Calculated properties

formula	space group	case	functional	elastic stiffness constant C11 [GPa]	elastic stiffness constant C12 [GPa]	elastic stiffness constant C13 [GPa]	elastic stiffness constant C33 [GPa]	elastic stiffness constant C44 [GPa]
rhombohedral Ca2OTe	R-3m, #166	-	SevenNet-0 (machine-learned potential)	56.93	53.49	30.38	88.41	28.90
rhombohedral PbTiO3 (lead titanate)	R3m, #160	on the lattice of BaTiO3	MACE-MPA-0 (machine-learned potential)	185.9	61.61	20.14	146.7	-54.74
hexagonal ordered Pd2Ge0.5Si0.5	P-6m2, #187	-	PET-OMat-S (machine-learned potential)	199.4	217.9	120.6	176.4	45.11
hexagonal zirconium tantalum nitride ZrTaN2	P-6m2, #187	-	SevenNet-0 (machine-learned potential)	233.8	241.2	165.6	566.7	52.55